{"compound": "missing O atom near the interface of amorphous HfO2 with amorphous Al2O3", "system": "4.1 Å into the amorphous HfO2 from interface 2, at a site bonded to 3 Hf", "method": "HISS", "remark": "one site in one model; shallow levels aren't counted; a lower structure may be missing", "stable charge with the Fermi level at the VBM of amorphous HfO2 [e]": 2, "stable charge with the Fermi level at the CBM of amorphous HfO2 [e]": 0.00}
{"compound": "aqueous-phase hydrolysis of the Si-O linkage by H3O⁺ in the Si(CH3)2F-OSiH3 cluster representing a low-κ organosilicate dielectric", "system": "3 further explicit waters, etchant at 1 mol/L, associative path", "method": "ωB97M-V/SMD//B3LYP-D4", "remark": "this method missed its lab check; probably too high, as the hydronium must stay beside the bond", "Gibbs energy of the reactant complex relative to the separated reactants (25 °C) [kJ/mol]": 34.6, "Gibbs energy of the first transition state relative to the separated reactants (Si-O forms and 2 H transfers, 25 °C) [kJ/mol]": 96.8, "Gibbs energy of the product complex relative to the separated reactants (25 °C) [kJ/mol]": 54.2}
{"compound": "CH3 on the Ru/Si-terminated CsCl-type RuSi(110) surface", "method": "detailed balance with unit sticking on optB88-vdW//rev-vdW-DF2", "remark": "the same calculation in rev-vdW-DF2 missed its lab check on binding energies", "log10 of the desorption rate constant in s⁻¹ (200 °C)": -2.2, "log10 of the desorption rate constant in s⁻¹ (300 °C)": 0.9, "log10 of the desorption rate constant in s⁻¹ (400 °C)": 3.0}
{"compound": "aqueous cleavage of the In-O bond of In(OH)2(H2O)-OZn(OH)(H2O)2 (a cluster model of an oxide of In, Ga, Zn or Sn, such as IGZO or ITO) by H3PO4", "system": "3 further explicit waters, etchant at 1 mol/L, a path on which the metal first binds the new group", "method": "ωB97M-V/C-PCM//B3LYP-D4", "remark": "this method missed its lab check; the change with temperature is unreliable; the metal has fewer neighbors than in many solids, so may react far more easily than its film; the metal may hold too few waters; ωB97M-V's barriers on metals are below measured ones; forms with a further bridge, which can be much lower, were left out", "log10 of the Eyring rate per bond in s⁻¹ (80 °C, 1 mol/L of etchant)": 7.1, "log10 of the Eyring rate per bond in s⁻¹ (160 °C, 1 mol/L of etchant)": 8.2}
{"compound": "a free-standing (001) film of 6 cation layers cut from brookite (Pbca) TiO2", "system": "indexed on a 9.2 × 5.4 × 5.1 Å cell, with 2 HF taken up on each face per 50 Å² cell", "method": "PBEsol on r2SCAN+rVV10 geometries", "remark": "not checked against measurements", "surface energy (mean of both faces, relative to the crystal and free HF at 0 K) [J/m²]": 0.02, "energy change from the bare film (per HF taken up, negative if favorable) [eV]": -1.583}
{"compound": "Ru single atom + V_Se(top) in free-standing 1T-HfSe2 monolayer", "system": "where it lands from above, in a periodic sheet of 47 atoms", "method": "HSE06+rVV10 on r2SCAN+rVV10 geometries", "highest filled level relative to the vacuum (on the atom's side) [eV]": -6.03, "lowest empty level relative to the vacuum (on the atom's side) [eV]": -4.72}
{"compound": "otherwise H-terminated Ge(110)", "system": "reaction SbH3(g) → SbH2* + H* (dissociative adsorption) at two bonded surface atoms (bare Ge and bare Ge), 1.36 nm² cell", "method": "r2SCAN+rVV10", "remark": "this method missed its lab check on barriers", "activation barrier (from the adsorbed state) [eV]": 0.55, "transition-state energy (relative to the separated reactants) [eV]": -0.14, "reverse barrier [eV]": 1.94}
{"compound": "Cl dopant at the O site of amorphous In-Zn-O with cation ratio In:Zn = 1:2", "system": "at an O site originally bonded to Zn at 2.02 Å, Zn at 2.04 Å, In at 2.09 Å, In at 2.16 Å, Fermi level at the conduction band minimum, against ½Cl2 and ½O2", "method": "HSE06 (relaxed in HSE06)", "remark": "a learned potential made the glass; not checked against measurements; one site in one model", "formation energy (charge +1) [eV]": 1.46, "formation energy (charge -1) [eV]": 3.93}
{"compound": "monoclinic HfO2", "space_group": "P21/c", "system": "Co on Hf's site, charge +1, spin 1, about C1 symmetry, nucleus: Co with 6 O at 1.83 to 2.06 Å, part of the defect and with the most spin", "method": "PBEsol on HSE06 geometries", "remark": "a lower, rearranged state exists; the ground state is unsure; another electronic state than HSE06's", "net spin on the atom (in its Voronoi cell) [electrons]": 1.083}
{"compound": "wurtzite AlN with 12.5% Ga and 12.5% La on the cation sublattice", "system": "stress-free, one quasi-random Al36Ga6La6N48 cell", "method": "DFT-r2SCAN", "remark": "the same calculation in r2SCAN+rVV10 missed its lab check", "electromechanical coupling kt² [%]": 5.4}
{"compound": "diamond cubic silicon", "system": "interstitial Mn, charge +2, spin 5/2, about Td symmetry, nucleus: Si with 4 Si at 2.35 Å, 4.82 Å from the atom with the most spin, mean of 4 alike", "method": "PBEsol on HSE06 geometries", "net spin on the atom (in its Voronoi cell) [electrons]": 0.028}
{"compound": "polar orthorhombic (Pca21) Hf0.75Zr0.25O2", "system": "stress-free, one quasi-random Hf24Zr8O64 cell, lowest unconstrained path found for polarization reversal in 32 formula units", "method": "DFT (LDA)", "remark": "not checked against measurements", "switching barrier [meV per formula unit]": 57.7}
{"compound": "uncovered (110) face of molybdenum", "system": "surface Mo atom (bonded to 10 Mo, and to C and O of the adsorbate; 0.1 Å above the adsorbate-free surface's top heavy atom) beside intact adsorbed EtCOOH, coverage 0.89 per nm²", "method": "r2SCAN on r2SCAN+rVV10 geometries", "Bader charge of Mo (ground state) [e]": 0.29, "Bader charge of Mo (with the core hole, counting its charge) [e]": -0.16}
{"compound": "bare NiAl(110) surface", "system": "surface Al atom (bonded to 6 Ni and 2 Al, and to Cl of the adsorbate; 0.2 Å above the adsorbate-free surface's top heavy atom; one of 2 alike) beside intact adsorbed AlCl3, coverage 1.08 per nm²", "method": "r2SCAN ΔSCF on r2SCAN+rVV10 geometries", "remark": "its lab check passed, but had no case like this", "core-level Al 2p3/2 binding-energy shift (relative to the substrate's own line) [eV]": 0.46, "initial-state part of the Al 2p3/2 shift (relative to the substrate's own line) [eV]": 0.60, "final-state (screening) part of the Al 2p3/2 shift (relative to the substrate's own line) [eV]": -0.14}
{"compound": "perovskite-structured SrHfO3", "system": "(001) film at -3% biaxial strain, space group I4/mcm", "method": "DFT (LDA)", "remark": "not checked against measurements; its symmetry isn't settled", "strain energy relative to the stress-free cell [meV per formula unit]": 117.4, "mean in-plane stress (positive if tensile) [GPa]": -7.9}
{"compound": "wurtzite aluminum nitride", "space_group": "P6_3mc, hexagonal", "system": "interstitial O, charge -2, atom: N with 4 Al at 1.82 to 1.96 Å, 2.4 Å from the defect", "method": "PBEsol ΔSCF on r2SCAN geometries", "remark": "such values missed their lab check", "core-level N 1s binding-energy shift (relative to the perfect crystal) [eV]": -1.64}
{"compound": "ruthenium interstitial in amorphous Al3O3N", "system": "charge +3, Fermi level at mid-gap, mean over cells' lowest sites", "method": "PBEsol on r2SCAN geometries", "remark": "not checked against measurements; a learned potential made the glass", "solution energy (against bulk Ru) [eV]": 5.08, "solution energy (against a free Ru atom) [eV]": -2.69}
{"compound": "reaction Ir(C2H4)2(Cp)* → Ir(cyclo[CCHCHCHCH])(C2H4)2* + H* on Ir(211)", "method": "r2SCAN+rVV10//rev-vdW-DF2", "remark": "this method puts whole depositions too far uphill", "reaction energy (each species adsorbed separately) [eV]": -2.19}
{"compound": "perovskite-structured PbZrO3", "system": "stress-free, space group R3c, pseudocubic axes a ≤ b ≤ c, single domain at 0 K and fixed strain", "method": "DFT-PBEsol", "remark": "not checked against measurements; the cell is polar, so this may be a frozen ferroelectric's response", "permittivity between fields of ±1 MV/cm (along c)": 75.0, "polarization induced by 1 MV/cm (along c, in the stiffer sense) [μC/cm²]": 5.43, "energy density stored at 1 MV/cm (along c, in the stiffer sense) [J/cm³]": 2.63, "polarization induced by 1 MV/cm (along c, in the softer sense) [μC/cm²]": 7.67, "energy density stored at 1 MV/cm (along c, in the softer sense) [J/cm³]": 4.14}
{"compound": "gaseous YCl2(OMe)⁺", "system": "doublet, cation of: dichloro(methoxo)yttrium", "method": "ωB97X-D3(BJ)", "zero-point energy [eV]": 1.092, "lowest harmonic wavenumber [cm-1]": 30, "highest harmonic wavenumber [cm-1]": 3120}
{"compound": "HfC (hafnium carbide)", "space_group": "Fm-3m, cubic", "system": "vacancy-mediated Cu diffusion, on C's site, paired with a vacancy of C", "method": "DFT-r2SCAN", "magnetic moment of Cu (in the lowest state) [μB]": 0.0, "relaxation volume (in the lowest state) [Å³]": 10.5, "shortest Cu-Hf distance (in the lowest state) [Å]": 2.50}
{"compound": "an isolated pair of neutral Cu and Zr atoms", "system": "lowest electronic state found, spin-unrestricted", "method": "scalar-relativistic r2SCAN", "expectation value of S² (1.2 Å apart)": 3.77, "expectation value of S² (1.3 Å apart)": 3.77, "expectation value of S² (1.4 Å apart)": 3.77, "expectation value of S² (1.5 Å apart)": 3.77, "expectation value of S² (1.6 Å apart)": 3.77, "expectation value of S² (1.8 Å apart)": 3.77}
{"compound": "isolated system of one neutral carbon atom and one neutral aluminum atom", "system": "lowest electronic state found, classical scattering by the repulsive part of the potential, by centre-of-mass energy", "method": "scalar-relativistic r2SCAN", "remark": "not checked against measurements", "momentum-transfer cross section (at 100 eV) [Å²]": 1.75, "momentum-transfer cross section (at 300 eV) [Å²]": 0.866, "momentum-transfer cross section (at 1000 eV) [Å²]": 0.358, "momentum-transfer cross section (at 3000 eV) [Å²]": 0.126}
{"compound": "(101)-oriented α-cristobalite SiO2 with a single-silanol surface concentration of 4.9 × 10¹⁴ cm⁻²", "system": "Si atom (in C2H8NSi; bonded to 2 H and N, and to O of the surface) of the adsorbed product of the step O-SiH2(NEt2)* → O-SiH2(NHEt)* + CH2=CH2 (earlier: SiH2(NEt2)2 binds at O-H and loses NEt2 as HNEt2), coverage 0.61 per nm²", "method": "PBEsol ΔSCF on r2SCAN+rVV10 geometries", "remark": "its lab check passed, but had no case like this; the product may have lower forms", "core-level Si 2p3/2 binding energy (from the vacuum level of the adsorbate-free surface, calibrated to one measured line) [eV]": 107.38, "core-level Si 2p3/2 binding-energy shift (relative to the substrate's own line) [eV]": -1.02}